Ir$_4$Sn$_3$Pb$_5$ (P$\bar{4}$3m) by LDA -> volume 22.7 Å³/atom
TiNbC2 (P-6m2) by HSE06 -> volume 12.4 Å³/atom
rutile WO$_2$ (P4$_2$/mnm), (100) in-plane biaxial strain of -1% by r²SCAN -> density of states within about 0.2 eV of the Fermi level 0.228 states/eV per atom, Drude plasma energy (mean over directions) 4.022 eV, resistivity times mean free path, ρλ (mean over directions) 18.14 10⁻¹⁶ Ω m², energy relative to the unstrained cell 2.777 meV/atom, mean in-plane stress, positive in tension -4.079 GPa
Mg$_3$BN$_3$ (P6$_3$/mmc) by HSEsol -> calculated band gap 2.45 eV
Ti$_2$NbSi$_2$ (P4/mbm) by OFR2 -> formation energy -0.76 eV/atom
hexagonal LaHAt2 (P63/mmc, #194) by r²SCAN+D3(BJ) -> lowest optical phonon at the zone centre (negative if imaginary) 12.99 cm⁻¹
Sn$_3$SeTe$_2$ (Immm) by optB88-vdW -> volume 32.2 Å³/atom
Ge$_3$C (R3m), -0.75% uniaxial strain parallel to [11$\bar{2}$0] by HISS -> calculated band gap 0.00 eV
In3P2As (C222) by PBEsol (remark: doubtful: the gap is so narrow that the bands may be inverted) -> hole mass (harmonic mean over directions) 0.053 m_e
AgHg$_2$GaO$_4$ (I$\bar{4}$2m) by r²SCAN -> density of states within about 0.2 eV of the Fermi level 0.288 states/eV per atom
Pb$_3$ZnSTe$_2$Se (Pm) by HSE06 -> calculated smallest direct gap 1.252 eV
YAuSi (P-62m) by LDA (VWN) -> density of states within about 0.2 eV of the Fermi level 0.190 states/eV per atom